First-principles data

r2SCAN+rVV10//rev-vdW-DF2 predicts that AlH3(N(CH3)3) adsorbed on Al-terminated RuAl(100) precovered with 5.6 Cl per nm² (slab cell with a surface area of 1.07 nm²) (remark: the same calculation in rev-vdW-DF2 missed its lab check on clean surfaces; the search may have missed a lower arrangement of the layer) has an energy of adsorption (negative = exothermic) of -3.54 eV and a shift in adsorption energy vs. the clean surface (positive if weaker) of -1.20 eV.
HSE06-D3//r2SCAN+rVV10 predicts that Pt(MeCp)Me3 adsorbed on chlorinated rutile TiO2(110), with 2.6 terminal Cl and 2.6 bridging Cl per nm² (0.87 intact molecules per nm²) (remark: not checked against measurements; depends on the slab's thickness) has an adsorption energy, defined as E(adsorbate/surface) − E(surface) − E(free adsorbate) of -1.20 eV.
rev-vdW-DF2 predicts that CH3 on Mo(110) in the presence of preadsorbed acac (2.3 ligands/nm²) (1.75 nm² cell, acac: acetylacetonate) (remark: this method missed its lab check on clean surfaces; the layer has a lower arrangement that the search missed) has an energy of adsorption (negative = exothermic) of -2.62 eV.
r2SCAN+rVV10 gives MgCp2 adsorbed on Si(111), with one Cl on each top Si atom (0.87 intact molecules per nm²) (remark: not checked against measurements) an adsorption energy, defined as E(adsorbate/surface) − E(surface) − E(free adsorbate) of -0.41 eV.
r2SCAN+rVV10//rev-vdW-DF2 gives N2O adsorbed on the MeCp-precovered Rh(111) surface (1.9 MeCp/nm²) (slab cell with a surface area of 1.57 nm²) (remark: the same calculation in rev-vdW-DF2 missed its lab check on clean surfaces; the slab's lower magnetic state isn't used) an energy of adsorption (negative = exothermic) of -1.02 eV.
RPBE//rev-vdW-DF2 predicts that NH3 adsorbed on Ru(10-15) precovered with 1.2 chd per nm² (1.69 nm² cell, chd: 1,3-cyclohexadiene) (remark: the same calculation in rev-vdW-DF2 missed its lab check on clean surfaces) has an energy of adsorption (negative = exothermic) of -0.62 eV.
rev-vdW-DF2 predicts that SiH4 adsorbed on Si-terminated NbSi2(10-12) precovered with 6.5 Br per nm² (1.53 nm² cell) (remark: this method missed its lab check on clean surfaces; the surface itself rearranges) has an energy of adsorption (negative = exothermic) of -0.21 eV.
rev-vdW-DF2 gives SiCl4* on Si-terminated IrSi(011) (b < a < c) at a preadsorbed Ir coverage of 19.1 nm⁻² (slab cell with a surface area of 1.57 nm²) (remark: this method missed its lab check on clean surfaces; the surface itself rearranges) an energy of adsorption (negative = exothermic) of -0.65 eV.
rev-vdW-DF2 gives atomic I adsorbed on Si-terminated C54-TiSi2(111) precovered with 5.9 I per nm² (slab cell with a surface area of 1.36 nm²) (remark: this method missed its lab check on clean surfaces; the surface itself rearranges; the layer has a lower arrangement that the search missed) an energy of adsorption (negative = exothermic) of -2.18 eV and a shift in adsorption energy vs. the clean surface (positive if weaker) of 0.28 eV.
ωB97M-V//r2SCAN+rVV10 gives O2 on GaN(0001) with F:top-Ga = 3:4 (0.95 intact molecules per nm²) (remark: not checked against measurements; the slab has an unscreened polarization field) an adsorption energy, defined as E(adsorbate/surface) − E(surface) − E(free adsorbate) of -0.19 eV.
rev-vdW-DF2 predicts that SiCl4* on Si-terminated PtSi(011) (b < a < c) at a preadsorbed Pt coverage of 10.1 nm⁻² (slab cell with a surface area of 1.58 nm²) (remark: this method missed its lab check on clean surfaces) has an energy of adsorption (negative = exothermic) of -0.61 eV.
ωB97M-V//r2SCAN+rVV10 predicts that C2H4 on Ge(100)-(2×1) with each dimer atom capped by a single Cl (0.78 intact molecules per nm²) (remark: not checked against measurements; at best metastable, as a reacted form is lower in r2SCAN+rVV10) has an adsorption energy, defined as E(adsorbate/surface) − E(surface) − E(free adsorbate) of -0.17 eV.
optB88-vdW//rev-vdW-DF2 gives RhCl(CO)2 adsorbed on (110)-oriented, Al/Rh-terminated RhAl after prior adsorption of 4.0 C2H5 per nm² (slab cell with a surface area of 1.01 nm²) (remark: the same calculation in rev-vdW-DF2 missed its lab check on clean surfaces) an energy of adsorption (negative = exothermic) of -3.00 eV.
r2SCAN+rVV10//rev-vdW-DF2 predicts that CoCp2 adsorbed on Co/Si-terminated CoSi(100) precovered with 14.1 Si per nm² (slab cell with a surface area of 1.56 nm²) (remark: the same calculation in rev-vdW-DF2 missed its lab check on clean surfaces; the slab's lower magnetic state isn't used) has an energy of adsorption (negative = exothermic) of -1.10 eV.
HSE06-D3//r2SCAN+rVV10 predicts that N2H4 on a fluorinated β-Ga2O3(010) slab with 2.9 terminal and 8.7 bridging F per square nanometre (0.73 intact molecules per nm²) (remark: not checked against measurements; the surface is metastable, as it has a lower form; a bond of the surface opens) has an adsorption energy, defined as E(adsorbate/surface) − E(surface) − E(free adsorbate) of -2.19 eV.
optB88-vdW//rev-vdW-DF2 gives Al(CH3CH(CH2)CH3)2Br adsorbed on Al-terminated D023-ZrAl3(110) (remark: the same calculation in rev-vdW-DF2 missed its lab check; some starts fell apart, so it may be short-lived) an energy of adsorption (negative = exothermic) of -1.75 eV and a ΔEf [Al(s), HBr(g), CH4(g), H2(g) reference] of 2.02 eV.
optB88-vdW//rev-vdW-DF2 gives SiH3Cl adsorbed on Si-terminated CoSi2(111) precovered with 0.7 iPr-dad per nm² (1.49 nm² cell, iPr-dad: 1,4-diisopropyl-1,4-diazabutadiene) (remark: the same calculation in rev-vdW-DF2 missed its lab check on clean surfaces) an energy of adsorption (negative = exothermic) of -0.49 eV.
r2SCAN+rVV10//rev-vdW-DF2 gives Si2Cl6 adsorbed on Si-terminated tetragonal MoSi2(112) precovered with 3.0 (Cp) per nm² (slab cell with a surface area of 1.65 nm²) (remark: the same calculation in rev-vdW-DF2 missed its lab check on clean surfaces; the search may have missed a lower arrangement of the layer) an energy of adsorption (negative = exothermic) of -0.63 eV.
optB88-vdW//rev-vdW-DF2 gives Ni(dmap)2 adsorbed on Al/Ni-terminated NiAl(110) precovered with 7.3 CH3 per nm² (1.64 nm² cell, dmap: 1-dimethylamino-2-propoxide) (remark: the same calculation in rev-vdW-DF2 missed its lab check on clean surfaces) an energy of adsorption (negative = exothermic) of -1.08 eV.
RPBE//rev-vdW-DF2 predicts that Al(CH3)2Cl adsorbed on Al-terminated θ-CuAl2(001) precovered with 2.2 dmap per nm² (1.83 nm² cell, dmap: 1-dimethylamino-2-propoxide) (remark: the same calculation in rev-vdW-DF2 missed its lab check on clean surfaces; the surface itself rearranges) has an energy of adsorption (negative = exothermic) of -0.41 eV.
RPBE//rev-vdW-DF2 predicts that IrF6* on CO-precovered Ir(211), 7.3 CO nm⁻² (slab cell with a surface area of 1.09 nm²) (remark: the same calculation in rev-vdW-DF2 missed its lab check on clean surfaces; the layer has a lower arrangement that the search missed) has an energy of adsorption (negative = exothermic) of -0.75 eV.
r2SCAN+rVV10//rev-vdW-DF2 predicts that H2 adsorbed on Al-terminated γ-TiAl(110) precovered with 4.4 N(CH3)2 per nm² (slab cell with a surface area of 1.37 nm²) (remark: the same calculation in rev-vdW-DF2 missed its lab check on clean surfaces; the slab's lower magnetic state isn't used) has an energy of adsorption (negative = exothermic) of -0.07 eV and a shift in adsorption energy vs. the clean surface (positive if weaker) of -0.04 eV.
r2SCAN+rVV10//rev-vdW-DF2 gives Si2H6 adsorbed on Si-terminated tetragonal WSi2(112) precovered with 9.6 CO per nm² (1.24 nm² cell) (remark: the same calculation in rev-vdW-DF2 missed its lab check on clean surfaces; the surface itself rearranges; the layer rearranges into a lower form than its reference; an adsorbed state may be short-lived; the layer has a lower arrangement that the search missed; the search may have missed a lower arrangement of the layer; may include a further rebuilding of the surface; the layer is metastable) an energy of adsorption (negative = exothermic) of -0.43 eV and a shift in adsorption energy vs. the clean surface (positive if weaker) of -0.05 eV.
rev-vdW-DF2 gives AlCl3 adspecies on the Al termination of Ni2Al3(10-11) (remark: this method missed its lab check) an energy of adsorption (negative = exothermic) of -2.56 eV and an E_form (ref. Al(s), HCl(g), H2(g)) of -5.56 eV.